Computed values

| Formula | Space group | Case | Functional | Remark | Result |
|---|---|---|---|---|---|
| W6Ag | C2/m | - | optB88-vdW | doubtful: it includes the strain energy of another functional's geometry | formation energy from the elements 0.34 eV atom⁻¹ |
| Sn3Cu2AuNi6 | I4/mmm, tetragonal | - | DFT (LDA) | - | near-Fermi-level density of states (DOS, window half-width ≈ 0.4 eV) 0.559 states/eV per atom |
| ordered GaP0.5As0.25Sb0.25 | Pm, monoclinic | neutral Ga_As, 32 atoms/cell | DFT-PBEsol | doubtful | total spin moment per cell 0.146 μB; maximum local spin moment 0.015 μB |
| AlSc2Y | P4/mmm, tetragonal | neutral Vac_Al, supercell size: 32 atoms, reference: pure elements | r²SCAN+SOC | doubtful: it includes the strain energy of another functional's geometry | defect formation enthalpy ΔHf 3.43 eV |
| In4Au4CuCo3 | P2/m, monoclinic | - | PBEsol+DMFT | - | largest persistent d-electron local moment in the paramagnet 0.845 μB; maximum instantaneous local moment of a d shell 1.557 μB; QP mass enhancement 2.043 |
| Al4W | Cm, monoclinic | Ta_W (10-fold site), 1 out of 6 | DFT (LDA) | - | near-Fermi-level density of states (DOS, window half-width ≈ 0.4 eV) 0.327 states/eV per atom |
| Y8IrSi15 | P-6m2 | - | HSE03 | - | near-Fermi-level density of states (DOS, window half-width ≈ 0.4 eV) 0.365 states/eV per atom |
| RbBr2Cl | P-1, triclinic | - | DFT-r2SCAN | - | calculated largest energy gap near the Fermi level 2.489 eV; calculated HOMO-LUMO gap 2.489 eV |
| PdTl2FBr3 | Amm2, orthorhombic | I_Br (site 1 of 2), 1 out of 12 | HISS | - | calculated HOMO-LUMO gap 2.053 eV |
| PtCoGe4(11-20) surface | R-3m, rhombohedral | 4.1 Å thick film | DFT-PBEsol | - | surface energy σ 1.11 J/m² |
| L12 Pd3Mn(111) surface | Pm-3m, cubic | 11.1 Å thick film | DFT-PBEsol | - | electron work function 4.92 eV |
| InPu | P4/mmm, tetragonal | - | DFT-HSE06 | - | near-Fermi-level density of states (DOS, window half-width ≈ 0.2 eV) 0.584 states/eV per atom; spin polarization near EF 48.87 %; maximum local spin moment 5.246 μB |
| TiCdInCl6 | P312, trigonal | - | PET-OMat-S (machine-learned potential) | without LO-TO splitting | top zone-centre optical mode 279 1/cm |
| ordered ZnS0.125Se0.875 | P1, triclinic | neutral Vac_Zn (site 4 of 6), 32 atoms/cell | DD-r²SCANH | - | calculated HOMO-LUMO gap 0.000 eV; maximum local spin moment 0.021 μB |
| MnFe2Co3 | Cmmm | (010) surface, 4.0 Å film | DFT-HSE06 | doubtful: the cells may be in different spin or electronic states, so their differences needn't come from the stated change | near-Fermi-level density of states (DOS, window half-width ≈ 0.2 eV) 0.244 states/eV per atom; spin polarization near EF -14.89 % |
| Sn2SrCs2S4(100) surface | C2/m, monoclinic | 7.9 Å thick film | DFT-PBEsol | - | surface energy σ 0.17 J/m² |
| NbVO4(010) surface | Cmm2, orthorhombic | 10.0 Å thick film | BEEF-vdW | - | near-Fermi-level density of states (DOS, window half-width ≈ 0.2 eV) 0.440 states/eV per atom; spin polarization near EF 92.67 %; maximum local spin moment 1.635 μB |
| HfSr2S4(100) surface | Pbam, orthorhombic | 10.9 Å thick film | optPBE-vdW | - | calculated VBM–CBM gap 1.28 eV |
| VCu2AgSe4 | P-42m, tetragonal | neutral Ag_V, 32 atoms/cell | RS-DDH | - | calculated largest energy gap near the Fermi level 0.783 eV; calculated HOMO-LUMO gap 0.000 eV; total spin moment per cell 4 μB; maximum local spin moment 0.386 μB |
| Zn2MnO3 | Cc, monoclinic | neutral Vac_Mn, supercell size: 36 atoms, reference: pure elements | DFT-HSE06 | doubtful: it includes the strain energy of another functional's geometry | defect formation enthalpy ΔHf 5.19 eV |
| ordered SrS0.8Se0.2 | C2/m, monoclinic | - | DFT-HSE06 | - | calculated lowest direct bandgap 3.679 eV |
| Sn6CuAu3Ni2 | P-31m, trigonal | - | SevenNet-0 (machine-learned potential) | - | c44 25.14 GPa; Poisson's ratio from the Hill-averaged bulk and shear moduli 0.395; vL (polycrystal) 3.406 km s⁻¹; polycrystalline transverse sound velocity 1.421 km s⁻¹; ΘD (elastic) 174.4 K |
| ordered WSe0.5Te1.5 | P2_1/m, monoclinic | - | DFT (LDA) | - | hole effective mass (harmonic mean over directions) 1.611 m_0 |
| Ca2Ni3P4 | P-4m2 | neutral P vacancy (3-fold site), 36-atom cell | N12 | - | near-Fermi-level density of states (DOS, window half-width ≈ 0.4 eV) 0.510 states/eV per atom |